Simulation summary

Calculations on the attack of OH⁻(aq) that breaks the Zr–O bond of Zr(OH)₃-OSi(OH)₃ (a cluster representing zirconium silicate) (3 additional explicit water molecules, 1 M etchant, hydrolysis) with ωB97M-V/C-PCM//B3LYP-D4 (remark: this method missed its lab check; the change with temperature is unreliable; the metal has fewer neighbors than in many solids, so may react far more easily than its film; the metal may hold too few waters; ωB97M-V's barriers on metals are below measured ones; forms with a further bridge, which can be much lower, were left out) yield a log10 of the per-bond transition state theory rate in s⁻¹ at 80 °C in 1 M etchant of 4.5.
Calculations on the aqueous cleavage of the Sn-O bond of Sn(CH3)(OH)2-OSn(OH)2CH3 (a cluster model of a tin-oxo resist) by two HF (via initial addition of the incoming ligand to the metal, 1 M etchant as a preformed complex, 3 added explicit waters) with r2SCAN-D4/SMD//B3LYP-D4 (remark: this method missed its lab check; the change with temperature is unreliable; the metal has fewer neighbors than in many solids, so may react far more easily than its film; the metal may hold too few waters; ωB97M-V's barriers on metals are below measured ones; forms with a further bridge, which can be much lower, were left out) yield a log10 of the reaction rate per bond in 1/s from the Eyring equation at 80 °C with the preassociated etchant complex at 1 M of 7.2.
Calculations on the breaking of the Ge-O bond in a cluster model of GeO₂, GeCl₂(OH)-OGeH₃, on reaction with F⁻ in the aqueous phase (explicit solvation by 3 further H2O, 1 mol dm⁻³ etchant, by an associative mechanism) with ωB97M-V/C-PCM//B3LYP-D4 (remark: this method missed its lab check; the change with temperature is unreliable) yield a log10 of the per-bond transition state theory rate in s⁻¹ at 80 °C in 1 M etchant of 6.8.
With r2SCAN-D4/SMD//B3LYP-D4, we obtain for the aqueous oxidation of the Ge-Ge bond of Ge(GeH3)(SiH3)(OH)-GeH3 (a cluster model of SiGe) by HO2⁻ (oxidation by a one-step mechanism, 1 mol dm⁻³ etchant, 3 explicit water molecules added) (remark: this method missed its lab check; the change with temperature is unreliable; ωB97M-V's barriers for Ge and SiGe are far above those from measured etch rates) a log10 of the per-bond transition state theory rate in s⁻¹ at 80 °C in 1 M etchant of 5.7.
Calculations on HF-induced splitting of Si(OH)₂F-OSi(OH)₃ (SiO₂ model cluster) at its Si–O bond with H₃O⁺ as co-reactant under aqueous conditions (3 additional explicit water molecules, 1 M preassociated etchant, associative pathway) with ωB97M-V/C-PCM//B3LYP-D4 (remark: this method missed its lab check; the change with temperature is unreliable) yield a log10 of the reaction rate per bond in 1/s from the Eyring equation at 80 °C with the preassociated etchant complex at 1 M of 4.6.
With LC-ωPBE-D3(BJ)/SMD//B3LYP-D4, we obtain for hydrolytic cleavage of the silicon–germanium bond of the SiGe model compound SiH₂(GeH₃)-GeH₃ facilitated by aqueous HF (3 extra explicit H2O, [etchant] = 1 M, direct route, no adduct) (remark: this method missed its lab check; the change with temperature is unreliable; ωB97M-V's barriers for Ge and SiGe are far above those from measured etch rates) a log10 of the per-bond transition state theory rate in s⁻¹ at 80 °C in 1 M etchant of -8.7.
With ωB97M-V/C-PCM//B3LYP-D4, we obtain for H₂O₂-mediated Ge–O bond scission in the GeO₂ model cluster GeF₃-OGe(OH)₃ in water without cleavage of the etchant's O–O bond (explicit solvation by 3 further H2O, 1 mol dm⁻³ etchant, by an associative mechanism) (remark: this method missed its lab check; the change with temperature is unreliable) a log10 of the per-bond transition state theory rate in s⁻¹ at 80 °C in 1 M etchant of 5.3.
Calculations on the aqueous cleavage of the Si-N bond of Si(OH)3-NHSiH3 (a cluster model of silicon nitride) by water (helped by H2PO4⁻) (3 further explicit waters, etchant at 1 mol/L, associative path) with LC-ωPBE-D3(BJ)/SMD//B3LYP-D4 (remark: this method missed its lab check; the change with temperature is unreliable; ωB97M-V's Si-N barriers are far below those from measured etch rates) yield a log10 of the per-bond transition state theory rate in s⁻¹ at 80 °C in 1 M etchant of 3.3 and a log10 of the per-bond transition state theory rate in s⁻¹ at 160 °C in 1 M etchant of 3.2.
With PBE0-D3(BJ)/SMD//B3LYP-D4, we obtain for hydrolysis of the Ga–Sb bond in the GaSb cluster model GaCl₂(H₂O)-SbH₂ by H2O in aqueous solution (pure-water hydrolysis, 3 explicit water molecules added) (remark: this method missed its lab check; the change with temperature is unreliable; the metal has fewer neighbors than in many solids, so may react far more easily than its film; the metal may hold too few waters; ωB97M-V's barriers on metals are below measured ones) a log10 of the reaction rate per bond in 1/s from the Eyring equation for pure water at 80 °C of -0.4 and a log10 of the reaction rate per bond in 1/s from the Eyring equation for pure water at 160 °C of 0.6.
Calculations on the aqueous-phase H₂O₂ oxidation of the Si-Si bond in a SiH(GeH₃)(SiH₃)-SiH₃ cluster representing SiGe (1 M etchant, +3 explicit H2O, multi-step oxidation) with LC-ωPBE-D3(BJ)/SMD//B3LYP-D4 (remark: this method missed its lab check; the change with temperature is unreliable) yield a log10 of the per-bond transition state theory rate in s⁻¹ at 80 °C in 1 M etchant of -11.6.
With LC-ωPBE-D3(BJ)/SMD//B3LYP-D4, we obtain for the aqueous oxidation of the Ge-Si bond of GeH-Si at a corner of a ten-atom cage cut from silicon and capped with H, as on a (111) face, with Si elsewhere (a cluster model of SiGe) by HO2⁻ (1 M etchant, +3 explicit H2O, multi-step oxidation) (remark: this method missed its lab check; the change with temperature is unreliable; ωB97M-V's barriers for Ge and SiGe are far above those from measured etch rates) a log10 of the per-bond transition state theory rate in s⁻¹ at 80 °C in 1 M etchant of -0.4.
Calculations on HF-induced splitting of Si(NH₂)₃-NHCH₃ (SiCN model cluster) at its Si–N bond with H₃O⁺ as co-reactant under aqueous conditions (3 additional explicit water molecules, 1 M preassociated etchant, associative pathway) with PBE0-D3(BJ)/SMD//B3LYP-D4 (remark: this method missed its lab check; the change with temperature is unreliable; probably overstates the barrier, as another protonated group would leave first; ωB97M-V's Si-N barriers are far below those from measured etch rates) yield a log10 of the reaction rate per bond in 1/s from the Eyring equation at 80 °C with the preassociated etchant complex at 1 M of 6.2.
With r2SCAN-D4/SMD//B3LYP-D4, we obtain for the oxidation of the Si–Ge bond in the SiGe cluster model Si(GeH₃)₃-GeH₃ by HO₂⁻ in water (1 M etchant, +3 explicit H2O, multi-step oxidation) (remark: this method missed its lab check; the change with temperature is unreliable; ωB97M-V's barriers for Ge and SiGe are far above those from measured etch rates) a log10 of the per-bond transition state theory rate in s⁻¹ at 80 °C in 1 M etchant of 5.2.
With DLPNO-CCSD(T)/CBS//B3LYP-D4 plus ωB97M-V/SMD solvation, we obtain for the aqueous cleavage of the Si-O bond of Si(OH)3-OSi(OH)3 (a cluster model of SiO2) by OH⁻ (3 further explicit waters, etchant at 1 mol/L, associative path) (remark: this method missed its lab check; the change with temperature is unreliable) a log10 of the per-bond transition state theory rate in s⁻¹ at 80 °C in 1 M etchant of 5.9.
Calculations on the aqueous cleavage of the Si-N bond of Si(OH)3-N(SiH3)2 (a cluster model of silicon nitride) by HO2⁻ (keeping its O-O bond) (explicit solvation by 3 further H2O, 1 mol dm⁻³ etchant, by an associative mechanism) with ωB97M-V/C-PCM//B3LYP-D4 (remark: this method missed its lab check; the change with temperature is unreliable; ωB97M-V's Si-N barriers are far below those from measured etch rates) yield a log10 of the per-bond transition state theory rate in s⁻¹ at 80 °C in 1 M etchant of 2.6.
With LC-ωPBE-D3(BJ)/SMD//B3LYP-D4, we obtain for the aqueous cleavage of the B-N bond of B(OH)2-NHBH2 (a cluster model of boron nitride) by H3PO4 (3 further explicit waters, etchant at 1 mol/L, associative path) (remark: this method missed its lab check; the change with temperature is unreliable) a log10 of the per-bond transition state theory rate in s⁻¹ at 80 °C in 1 M etchant of -0.7 and a log10 of the per-bond transition state theory rate in s⁻¹ at 160 °C in 1 M etchant of -0.1.
Calculations on the aqueous cleavage of the Si-Si bond of SiH2-SiH2 in the ring SiH2(SiH2)3 (a cluster model of amorphous silicon) by HF (explicit solvation by 3 further H2O, 1 mol dm⁻³ etchant, by an associative mechanism) with ωB97M-V/C-PCM//B3LYP-D4 (remark: this method missed its lab check; the change with temperature is unreliable) yield a log10 of the per-bond transition state theory rate in s⁻¹ at 80 °C in 1 M etchant of -1.3.
With ωB97M-V/C-PCM//B3LYP-D4, we obtain for the acetic acid attack in water that cleaves the In–As bond of an In(OH)₂(H₂O)-AsH₂ cluster used to model InAs (3 extra explicit H2O, [etchant] = 1 M, incoming ligand coordinates to the metal first) (remark: this method missed its lab check; the change with temperature is unreliable; the metal has fewer neighbors than in many solids, so may react far more easily than its film; the metal may hold too few waters; ωB97M-V's barriers on metals are below measured ones) a log10 of the per-bond transition state theory rate in s⁻¹ at 80 °C in 1 M etchant of -3.9.
With DLPNO-CCSD(T)/CBS//B3LYP-D4 plus ωB97M-V/SMD solvation, we obtain for the aqueous cleavage of the B-F bond of [B(OH)3-F]⁻ by water (helped by HF) (3 further explicit waters, etchant at 1 mol/L, dissociative path) (remark: this method missed its lab check; the change with temperature is unreliable) a log10 of the per-bond transition state theory rate in s⁻¹ at 80 °C in 1 M etchant of 4.9.
Calculations on the Si–N scission of a water-solvated silicon nitride cluster (Si(NH₂)₃-NHSiH₃) by HF in combination with the H₃O⁺ cation (3 additional explicit water molecules, 1 M preassociated etchant, associative pathway) with r2SCAN-D4/SMD//B3LYP-D4 (remark: this method missed its lab check; the change with temperature is unreliable; probably overstates the barrier, as another protonated group would leave first; another path, with a much lower barrier, may be taken instead; ωB97M-V's Si-N barriers are far below those from measured etch rates) yield a log10 of the reaction rate per bond in 1/s from the Eyring equation at 80 °C with the preassociated etchant complex at 1 M of 4.4.
With r2SCAN-D4/SMD//B3LYP-D4, we obtain for the aqueous cleavage of the Si-Si bond of Si(SiH3)2(OH)-SiH3 (a cluster model of silicon) by water (no further explicit waters, etchant at 1 mol/L, direct path with no adduct) (remark: this method missed its lab check; the change with temperature is unreliable) a log10 of the reaction rate per bond in 1/s from the Eyring equation for pure water at 80 °C of -10.0 and a log10 of the reaction rate per bond in 1/s from the Eyring equation for pure water at 160 °C of -6.6.
With r2SCAN-D4/SMD//B3LYP-D4, we obtain for the aqueous cleavage of the Si-O bond of Si(CH2NH2)(OH)2-OSiH3 (a cluster model of a low-k film or a silane's monolayer) by HF2⁻ (explicit solvation by 3 further H2O, 1 mol dm⁻³ etchant, by an associative mechanism) (remark: this method missed its lab check; the change with temperature is unreliable) a log10 of the per-bond transition state theory rate in s⁻¹ at 80 °C in 1 M etchant of 6.1.
With LC-ωPBE-D3(BJ)/SMD//B3LYP-D4, we obtain for the aqueous cleavage of the Si-O bond of Si(OH)3-OB(OH)3⁻ (a cluster model of borosilicate glass) by water (helped by H3PO4) (explicit solvation by 3 further H2O, 1 mol dm⁻³ etchant, by an associative mechanism) (remark: this method missed its lab check; the change with temperature is unreliable) a log10 of the per-bond transition state theory rate in s⁻¹ at 80 °C in 1 M etchant of 2.0 and a log10 of the per-bond transition state theory rate in s⁻¹ at 160 °C in 1 M etchant of 2.5.
Calculations on the aqueous cleavage of the Si-O bond of Si(OH)3-OSi(OH)3 (a cluster model of SiO2) by acid hydrolysis with H3O⁺ (4 further explicit waters, etchant at 1 mol/L, associative path) with LC-ωPBE-D3(BJ)/SMD//B3LYP-D4 (remark: this method missed its lab check; the change with temperature is unreliable; probably too high, as the hydronium must stay beside the bond) yield a log10 of the per-bond transition state theory rate in s⁻¹ at 80 °C in 1 M etchant of -1.6 and a log10 of the per-bond transition state theory rate in s⁻¹ at 160 °C in 1 M etchant of -1.0.
With LC-ωPBE-D3(BJ)/SMD//B3LYP-D4, we obtain for Ge-Ge bond cleavage by HF in the germanium cluster model Ge(GeH₃)₂F-GeH₃ in water (3 extra explicit H2O, [etchant] = 1 M, direct route, no adduct) (remark: this method missed its lab check; the change with temperature is unreliable; ωB97M-V's barriers for Ge and SiGe are far above those from measured etch rates) a log10 of the per-bond transition state theory rate in s⁻¹ at 80 °C in 1 M etchant of -12.1.
With LC-ωPBE-D3(BJ)/SMD//B3LYP-D4, we obtain for the cleavage of the Si–N bond of the silicon nitride cluster model Si(NH₂)₃-NH₂ by HCl in aqueous solution (direct mechanism with no adduct intermediate, 3 additional explicit waters, preformed etchant complex at 1 mol/L) (remark: this method missed its lab check; the change with temperature is unreliable; a lower path may exist; ωB97M-V's Si-N barriers are far below those from measured etch rates) a log10 of the reaction rate per bond in 1/s from the Eyring equation at 80 °C with the preassociated etchant complex at 1 M of 5.2.
Calculations on Ga-N cleavage by HF₂⁻(aq) in a model of GaN in alkali (cluster: [Ga(OH)₃-NH₂]⁻) (3 extra explicit H2O, [etchant] = 1 M, incoming ligand coordinates to the metal first) with LC-ωPBE-D3(BJ)/SMD//B3LYP-D4 (remark: this method missed its lab check; the change with temperature is unreliable; continuum solvation is poor at so high a charge; the metal has fewer neighbors than in many solids, so may react far more easily than its film; the metal may hold too few waters; ωB97M-V's barriers on metals are below measured ones) yield a log10 of the per-bond transition state theory rate in s⁻¹ at 80 °C in 1 M etchant of 10.4.
With LC-ωPBE-D3(BJ)/SMD//B3LYP-D4, we obtain for the aqueous cleavage of the Ge-O bond of GeCl3-OGeH3 (a cluster model of GeO2) by HF with H3O⁺ (3 further explicit waters, etchant at 1 mol/L, its parts already together, associative path) (remark: this method missed its lab check; the change with temperature is unreliable) a log10 of the reaction rate per bond in 1/s from the Eyring equation at 80 °C with the preassociated etchant complex at 1 M of 3.2.
Calculations on neutral Si–N hydrolysis of Si(NH₂)₂(OH)-NHSiH₃ (Si3N4 cluster model) in water (associative pathway in pure water, 3 extra explicit H2O) with PBE0-D3(BJ)/SMD//B3LYP-D4 (remark: this method missed its lab check; the change with temperature is unreliable; ωB97M-V's Si-N barriers are far below those from measured etch rates) yield a log10 of the reaction rate per bond in 1/s from the Eyring equation for pure water at 80 °C of 2.9 and a log10 of the reaction rate per bond in 1/s from the Eyring equation for pure water at 160 °C of 3.3.
With ωB97M-V/C-PCM//B3LYP-D4, we obtain for the aqueous cleavage of the Si-N bond of Si(OH)3-NHSiH3 (a cluster model of silicon nitride) by acetic acid (explicit solvation by 3 further H2O, 1 mol dm⁻³ etchant, by an associative mechanism) (remark: this method missed its lab check; the change with temperature is unreliable; ωB97M-V's Si-N barriers are far below those from measured etch rates) a log10 of the per-bond transition state theory rate in s⁻¹ at 80 °C in 1 M etchant of 3.1.
Calculations on the aqueous cleavage of the Si-O bond of Si(OSiH3)(OH)2-OSiH3 (a cluster model of SiO2) by acid hydrolysis with H3O⁺ (3 further explicit waters, etchant at 1 mol/L, associative path) with DLPNO-CCSD(T)/CBS//B3LYP-D4 plus ωB97M-V/SMD solvation (remark: this method missed its lab check; the change with temperature is unreliable; probably too high, as the hydronium must stay beside the bond) yield a log10 of the per-bond transition state theory rate in s⁻¹ at 80 °C in 1 M etchant of -2.8 and a log10 of the per-bond transition state theory rate in s⁻¹ at 160 °C in 1 M etchant of -1.9.
Calculations on the aqueous cleavage of the As-O bond of As(OH)2-OAs(OH)2 (a cluster model of the native oxide of a III-V compound of As) by H2O2 (keeping its O-O bond) (3 extra explicit H2O, [etchant] = 1 M, direct route, no adduct) with PBE0-D3(BJ)/SMD//B3LYP-D4 (remark: this method missed its lab check; the change with temperature is unreliable; a lower path may exist) yield a log10 of the per-bond transition state theory rate in s⁻¹ at 80 °C in 1 M etchant of -0.4.